Simulation summary

Heusler Rh2NiSn; PBEsol+SOC; density of states within about 0.2 eV of the Fermi level 1.271 states/eV per atom; largest spin moment on one atom 0.573 μB; largest orbital moment on one atom, in size 0.070 μB
HfPtSi2 (Pmn21), (010) surface, 17.1 Å film; DFT (PBEsol); surface energy 2.02 J/m2
Au2 In1 Sr1 (P63/mmc, no. 194), (10-10) surface, 12.4-Å-thick slab; r2SCAN-L; density of states within about 0.2 eV of the Fermi level 0.499 states/eV per atom
Sr2UCuAgS5 (Cm); DFT (PBEsol); mean distance from Cu to its 4 nearest neighbours 2.316 Å; mean distance from Ag to its 4 nearest neighbours 2.493 Å
Mo4 Pt1 Ta5 (P4/mmm, no. 123), (110) surface, 6.8-Å-thick slab; EAM (force field); surface energy 2.12 J/m2
In1 Sb2 Te4, neutral missing In atom in a sheet, vs. pure elements, 28 atoms/cell; HSE06 hybrid DFT (remark: doubtful: it includes the strain energy of another functional's geometry); formation energy -0.09 eV
Cu1 La4 Mg1 (P4/mmm, no. 123), (110) surface, 10.4-Å-thick slab; PET-OMAD-S (machine-learned potential); surface energy 0.65 J/m2
Au1 O2 Pd1 (P63/mmc, no. 194), Ga-on-Au substitution, 1-in-8 replacement; DFT (PBEsol); substitution energy -1.12 eV
Ti5C3P2 (R-3m), Si substituting for C (site 1 of 2), 1 in 12; r2SCAN meta-GGA; substitution energy 2.90 eV
WMo2Ru3 (P-6m2); DFT (PBEsol); density of states within about 0.4 eV of the Fermi level 0.906 states/eV per atom
Bi1 Sc4 Te3 (Cmmm, no. 65); GAM; density of states within about 0.4 eV of the Fermi level 0.721 states/eV per atom
Al2PAs (I-42d), (110) surface, 5.9 Å film; HISS; calculated band gap 1.23 eV
Cu2 In1 S3 (Cm, no. 8); r2SCAN+SOC; density of states within about 0.4 eV of the Fermi level 0.499 states/eV per atom
ZrTiI4 (Cm), sheet, 1 layer; r2SCAN+D3(BJ); mean distance to the nearest neighbour 2.859 Å; height between the outermost atoms 4.245 Å; lattice constant a 3.742 Å; lattice constant b 6.774 Å
In3PAs2 (Imm2), (100) surface, 4.3 Å film; WC; ionization potential 5.20 eV
BiSb3V4O16 (P2); MACE-MPA-0 (machine-learned potential) (remark: doubtful: the cell and its end members may not have kept one structure); energy of mixing from BiVO4 and SbVO4 in the Pbcn structure -0.475 meV/atom
Al3 Ru4 W1 (I4/mmm, no. 139), neutral antisite Al on the W sublattice, 32-atom host supercell; DFT (PBEsol); density of states within about 0.4 eV of the Fermi level 0.489 states/eV per atom
Al2 K2 S1 Se1 Te2 (C2, no. 5); AM05 (remark: doubtful: it includes the strain energy of another functional's geometry); formation energy -0.89 eV/atom
Ag3 La5 (P4/mmm, no. 123), (110) surface, 13.3-Å-thick slab; HSE06 hybrid DFT; calculated band gap 0.00 eV
Hf4 N2 Sn1 Zn1 (P-6m2, no. 187), S-on-N substitution, 1-in-8 replacement; r2SCAN meta-GGA; lattice constant a 3.274 Å; lattice constant c 14.11 Å; mean distance from the doped site to its 6 nearest neighbours 2.407 Å; change in volume per atom 2.545 %
Cd3 Se1 Te2 (Cc, no. 9), (010) surface, 13.5-Å-thick slab; r2SCAN meta-GGA; surface energy 0.31 J/m2
SrPd2ZnAl (I-4m2), (100) surface, 4.2 Å film; HSE06 hybrid DFT; calculated band gap 0.00 eV
Ag1 Al4 Co1 Ni2 (P4/mmm, no. 123), neutral antisite Ni on the Ag sublattice, 32-atom host supercell; DFT (PBEsol); density of states within about 0.4 eV of the Fermi level 0.489 states/eV per atom; spin polarisation near the Fermi level -5.55 %; largest spin moment on one atom 0.415 μB
corundum-type In2O3 (R-3c, no. 167), Au-on-In substitution, 1-in-12 replacement; r2SCAN50; calculated widest gap near the Fermi level 5.187 eV; calculated gap between filled and empty levels 5.187 eV; net spin moment of the cell 2 μB; largest spin moment on one atom 1.007 μB [experimental value: undoped In2O3 (corundum type, R-3c): band gap 3.0 eV (approximate)]